First-principles data

barium titanium nitride Ba5Ti2N6 (P-1, no. 2) by r2SCAN => electron mass (at 19° from the normal to the bc plane) 0.81 m_e, electron mass (at 13° from b) 1.0 m_e, electron mass (at 7° from the normal to the ab plane) 1.9 m_e
C18H20CoN4O6 (P-1) by r²SCAN+rVV10 => distance to the next valence band of its spin 0.10 eV, distance to the valence top of the other spin 0.32 eV
MgNbAu2 intermetallic (P4/mmm, no. 123) by r2SCAN => interband ε2 (3 eV) 13, interband ε2 (5 eV) 7.0
rubidium potassium americium chloride Rb2KAmCl6 (R-3m, no. 166) by r²SCAN+rVV10 => other spins edge below the valence band top 1.75 eV, other spins edge above the conduction band bottom 2.55 eV
rubidium uranium chloride RbUCl5 (C2/c, no. 15) by HSE06 => computed least direct gap 3.38 eV
CaNiIrGe2 (I-4m2) by r2SCAN => magnetic moment 0.10 μB/atom
KHClF (Ima2, no. 46) by r²SCAN shifted to the HSE06 gap => onset of direct absorption at 1 per μm 6.65 eV, computed onset above band gap 0.12 eV, onset of direct absorption at 10 per μm 7.72 eV, direct absorption at 589 nm 0.00 per μm, efficiency of an ideal solar cell 0.5 μm thick by direct absorption 0.0 %
ScAm2NbO7 (Imma) by r2SCAN => effective density of valence states at 300 K 3.6e+19 per cm³, distance to the next valence band of its spin 0.11 eV, distance to the valence top of the other spin 2.17 eV
C15 Pt2Sr by r2SCAN => shear modulus 54.2 GPa, Young's modulus 143 GPa, Poisson ratio 0.32, density 13.3 g/cm³, hydrostatic bulk modulus 131 GPa, universal anisotropy index 0.14 [observed: density = 13.65 g/cm³ (Cu2Mg type (C15))]
V4CrFe intermetallic (P4/mmm, no. 123) by r2SCAN => absorption of a small sphere in water (400 to 700 nm) 9.5 μm²/μm³, absorption of a small sphere in water (700 to 1350 nm) 4.1 μm²/μm³
CaZnInBr5 (C2/c) by r²SCAN+rVV10 => quadrupole coupling size (Zn) 3.82 MHz, highest NQR line (Zn) 1.13 MHz, field gradient Vzz (In) 6.22 ×10²¹ V/m², field gradient's asymmetry (In) 0.34, quadrupole coupling size (In) 116 MHz, highest NQR line (In) 19.2 MHz
Ho2Pd2In intermetallic (P4/mbm, no. 127) by r2SCAN (remark: metallic, and in good metals electrons carry most of the heat) => bulk over shear modulus 2.57, longitudinal sound speed 3.78 km/s, transverse sound speed 1.92 km/s, mean sound speed 2.15 km/s, Debye temperature 230 K, minimum lattice thermal conductivity 0.55 W/(m K)
TiRh5Ga4 intermetallic (P4/mmm, no. 123) by r2SCAN => interband ε2 (0.5 eV) 53, interband ε2 (0.75 eV) 45, interband ε2 (1 eV) 34, interband ε2 (1.25 eV) 21, interband ε2 (1.5 eV) 18, interband ε2 (2 eV) 19
Mg3RhIn3 intermetallic (P63/mmc, no. 194) by r2SCAN => volume 20.7 Å³/atom
Mo2DySbO9 (C2/c, no. 15) by r2SCAN => mean Bader basin volume (Dy) 13.1 Å³, mean Bader basin volume (Mo) 11.0 Å³, mean Bader basin volume (Sb) 22.4 Å³, mean Bader basin volume (O) 16.0 Å³
titanium niobium germanide TiNbGe (P-62m, no. 189) by r2SCAN => states at the Fermi level 0.55 per eV per atom